DFT results

Q: What does r²SCAN give for CaPd3P2 (C2/m, no. 12)?
A: The C46 is 11.6 GPa.

Q: What does r²SCAN give for Rh4AgZnGa2 (P4/mmm, no. 123)?
A: The heat of formation is -0.43 eV per atom.

Task: estimate the r²SCAN result for ZrRhPtIn (F-43m, no. 216).
Answer: closest Rh–In contact distance 2.83 Å, closest Zr–Pt contact distance 2.83 Å and closest Zr–Rh contact distance 2.83 Å

Q: What does r²SCAN give for SrMg2GaGe (I4mm)?
A: The shear modulus is 40.1 GPa, the Young's modulus is 94.4 GPa, the Poisson ratio is 0.18, the density ρ is 3.93 g/cm3, the B is 48.8 GPa and the universal anisotropy factor AU is 0.11.

Q: What does r²SCAN give for Hf3Pd2Pt (P21/m)?
A: The closest Hf–Pd contact distance is 2.74 Å and the closest Hf–Pt contact distance is 2.75 Å.

Task: estimate the r²SCAN result for Hf3VIr12 (P4/mmm, no. 123).
Answer: wavelength of the reflectance dip 400 nm and R_min at the reflectivity dip 51 %

Task: estimate the r²SCAN result for LaYRhCu (Amm2, no. 38).
Answer: ρλ along the worst axis 22.5 ×10⁻¹⁶ Ω m²

Q: What does HSE give for Nb3I7Cl (P3m1, no. 156)?
A: The maximum absolute local magnetic moment on Nb (atomic-sphere integration) is 0.17 Bohr magnetons.